Calculated properties

alpha-quartz SiO2 (space group P3_221, No. 154), C_Si–V_O, in its lowest form at each charge
functional: r²SCAN
remark: the supercell may bias an open shell's anisotropy; depends on the cell's size; not checked against measurements
lowest of the three principal elastic dipole components, charge -1, Fermi level pinned to the VBM (positive = lattice dilation): -15.3 eV
P_2 (principal elastic dipole components ordered P_1 ≤ P_2 ≤ P_3, positive = expansive), q = -1, E_F = E_VBM: -7.4 eV
most positive principal value of the elastic dipole tensor for charge state -1, Fermi level pinned at the VBM (positive for an expansive defect): 6.1 eV

cubic NiSi2 (space group Fm-3m, No. 225), Ge_Ni center
functional: GGA-PBEsol
remark: not checked against measurements; the real crystal may never be dilute in its defects
formation energy above that of the most favorable Ge site, at the Ni-rich extreme where the formation energy of a native defect falls to zero: 2.62 eV
formation energy above that of the most favorable Ge site, at the Si-rich extreme where the formation energy of a native defect falls to zero: 0.49 eV
ΔE_f relative to the most stable Ge site (midpoint chemical potentials): 1.56 eV

gaseous Mg(OEt)2, name: diethoxomagnesium
functional: ωB97M-V without VV10//ωB97X-D3(BJ)
dipole moment μ: 0.02 D

Si-O bond breaking by HF2⁻ in the water-solvated Si(CH3)(OH)2-OH cluster model of a low-permittivity organosilicate, 3 further explicit waters, etchant at 1 mol/L, an alternative to the lowest path found, associative path
functional: ωB97M-V/C-PCM//B3LYP-D4
remark: this method missed its lab check
activation free energy at 25 °C (largest rise from the reactants or any earlier minimum): 66.5 kJ mol⁻¹

amorphous Al2O3 with 7.2×10¹⁴ OH/cm², reaction [C5H5N]* + MoO2Cl2 → [C5H5N]·MoO2Cl2 at a full inhibitor layer of pyridine (bound by pyridine → pyridine*; 0.9 per nm²), 1.11 nm² cell
functional: r2SCAN+rVV10
remark: one patch of a glass that a learned potential made; the slab has a lower form
Bader charge on the reacting Al atom in the transition state: 2.60 e
Bader charge on the reacting N atom in the transition state: -1.36 e
Bader charge on the reacting Mo atom in the transition state: 2.49 e

Si0.5Ge0.5(100)(2×1) with one H per dimer atom, etch step (*Ge)(*Si)SiF2 + HF(g) → (*Si)SiF3 + *GeH (HF breaking the Si-Ge back bond; once the site has reacted with 1 HF), at a site where one Si atom starts bonded to F at 1.60, F at 1.60, Si at 2.35, Ge at 2.38 Å, 1.22 nm² cell
functional: HSE06-D3(BJ)//r2SCAN+rVV10
remark: not checked against measurements; one random arrangement of the alloy
pre-reaction adsorption energy, negative for a bound state: -0.14 eV
reaction energy from the separated reactants to the product: -0.89 eV

4H-SiC (space group P6_3mc, No. 186), Be_C center, on the quasi-cubic site of C, net spin 2 μB at charge 0 and 1 μB at charge -1
functional: r²SCAN
remark: the same atoms are lower as another defect; the spin is unsure; such values missed their lab check
relaxation energy in charge state 0, from the equilibrium geometry of charge state -1: 0.41 eV
Huang–Rhys factor S for relaxation in charge state 0 from the geometry of charge state -1: 7.2
effective mode energy in charge state 0, one-dimensional 0/-1 configuration coordinate: 50 meV
relaxation energy in charge state -1, from the equilibrium geometry of charge state 0: 0.41 eV
Huang–Rhys factor S for relaxation in charge state -1 from the geometry of charge state 0: 7.1
effective mode energy in charge state -1, one-dimensional 0/-1 configuration coordinate: 49 meV

amorphous InGaZnO4 generated with a cooling rate of 270 K/ps, Ga atom (bonded to 4 O; 2.85 Å from the defect) at an O vacancy holding two H (charge +2; as one H on metal and a hydroxyl; the missing O was bonded to 2 Ga and 1 Zn; nearest metals Ga at 1.8 Å, Zn at 1.9 Å, Ga at 2.4 Å, In at 2.8 Å and Zn at 3.6 Å)
functional: r²SCAN
remark: not checked against measurements; a learned potential made the glass; includes a lasting rearrangement of the glass; without the cell's charged background, about 0.2 eV higher per unit of positive charge; with the core hole its sign may differ
ΔE_B(Ga 1s, initial state) with respect to the pristine-film Ga average: -0.14 eV
initial-state contribution to the Ga 1s binding energy shift, referenced to the same atom with no defect present: 0.18 eV